Simulation summary

At the HSE06 on r2SCAN geometries level, an O atom (bonded to 2 In and 1 Ga; to 1 In, 1 Ga and 1 Zn without the defect; 2.45 Å from the defect) at interstitial H (charge +1; as a hydroxyl; nearest metals Zn at 2.6 Å, In at 2.7 Å, In at 2.8 Å, Ga at 3.2 Å and Ga at 3.2 Å) in underdense amorphous InGaZnO<sub>4</sub> of density 5.53 g/cm³ (remark: such values missed their lab check; a learned potential made the glass; includes a lasting rearrangement of the glass) shows an electric quadrupole coupling constant C_Q of the O-17 nucleus of 6.39 MHz.

At the LAK on r2SCAN geometries level, an O atom (bonded to 3 In and 1 Ga; 2.61 Å from the defect) at an O vacancy holding two H (charge +2; as one H on metal and a hydroxyl; the missing O was bonded to 4 In; nearest metals In at 2.1 Å, In at 2.3 Å, In at 2.6 Å, In at 2.6 Å and In at 3.3 Å) in amorphous In-Ga-Zn oxide (In:Ga:Zn = 4:2:3) (remark: such values missed their lab check; a learned potential made the glass) shows an electric quadrupole coupling constant C_Q of the O-17 nucleus of -1.72 MHz.

At the r2SCAN with semicore states level, an O atom (bonded to 1 Ga and 3 Zn at 1.85 to 2.07 Å) in amorphous gallium zinc oxide with an atomic Ga:Zn ratio of 1:5 (quenched, defect-free, sample ID 2) (remark: such values missed their lab check; a learned potential made the glass) shows an electric quadrupole coupling constant C_Q of the O-17 nucleus of -3.38 MHz.

According to HSE06 on r2SCAN geometries, an O atom (bonded to 4 In at 2.14 to 2.33 Å) in In-Ga-Zn oxide (amorphous, 10:1:1 metal atomic ratio) (quenched, defect-free, sample ID 1) (remark: such values missed their lab check; a learned potential made the glass) has an electric quadrupole coupling constant C_Q of the O-17 nucleus of 1.25 MHz.

At the DFT-r2SCAN level, an O atom (bonded to 3 In and 1 Ga; to 4 In without the defect; 3.76 Å from the defect) at an O vacancy (charge +2; the missing O was bonded to 3 In and 1 Ga; nearest metals Ga at 1.9 Å, In at 2.3 Å, In at 2.5 Å, In at 2.5 Å and In at 3.4 Å) in amorphous In-Ga oxide (In:Ga = 3:1) (remark: such values missed their lab check; a learned potential made the glass; includes a lasting rearrangement of the glass) shows an electric quadrupole coupling constant C_Q of the O-17 nucleus of 3.59 MHz and an electric field gradient asymmetry parameter of 0.48.

According to DFT-r2SCAN, an O atom (bonded to 1 In, 1 Ga and 2 Zn; 2.92 Å from the defect) at an O vacancy (charge +2; the missing O was bonded to 1 Ga and 2 Zn; nearest metals Zn at 2.4 Å, Zn at 2.5 Å, Ga at 3.0 Å, Zn at 3.6 Å and Zn at 3.6 Å) in amorphous In-Ga-Zn oxide (In:Ga:Zn = 1:1:2) (remark: such values missed their lab check; a learned potential made the glass) has an electric quadrupole coupling constant C_Q of the O-17 nucleus of -2.94 MHz and an electric field gradient asymmetry parameter of 0.61.